DFT results

formula	space group	functional	atomic volume [Å³ per atom]
rhombohedral NiIn$_{2}$AlO$_{6}$	R3	CHGNet 0.3.0 (machine-learned potential)	11.1